Within DFT (PBEsol), orthorhombic Ti6CrIr5 (Cmmm, #65) is found to have a density of states within about 0.4 eV of the Fermi level of 0.812 states/eV per atom.
A W_Cu center in infinite-layer SrCuO2 (1/8 substitution) was studied in HISS, where its density of states within about 0.4 eV of the Fermi level equals 0.101 states/eV per atom.
Within DFT (r2SCAN), orthorhombic platinum silicide (Pnma, #62) is found to have a density of states within about 0.4 eV of the Fermi level of 0.228 states/eV per atom, a shear modulus (Hill average) of 76.19 GPa, a Young's modulus (Hill average) of 201.4 GPa, a Poisson's ratio (Hill average) of 0.322, a longitudinal speed of sound in a polycrystal of 4.856 km/s and a transverse speed of sound in a polycrystal of 2.490 km/s.
An O_N center in rhombohedral YTaN2 (R-3m, #166) (1/14 substitution) was studied in DFT (LDA), where its density of states within about 0.4 eV of the Fermi level equals 0.339 states/eV per atom.
Within hybrid DFT (HSE06), ScFe4Si2 (P42/mnm) is found to have a density of states within about 0.4 eV of the Fermi level of 0.395 states/eV per atom, a spin polarisation near the Fermi level of -18.72 % and a largest spin moment on one atom of 2.732 μB.
GaB4P4Sb (Imm2) was studied in DFT (r2SCAN), where its density of states within about 0.4 eV of the Fermi level equals 0.030 states/eV per atom.
Within r²SCAN+rVV10, cubic Pd16Se7 (I-43m, #217) is found to have a density of states within about 0.4 eV of the Fermi level of 0.567 states/eV per atom.
monoclinic InGaAlN2P (C2, #5) was studied in DFT (PBEsol) (remark: doubtful: it relaxed to a cell whose proportions differ from the given one's by over 8%), where its density of states within about 0.4 eV of the Fermi level equals 0.072 states/eV per atom and its energy of mixing from Ga2AlN2P and In2AlN2P in the Imm2 structure equals 3.087 meV/atom.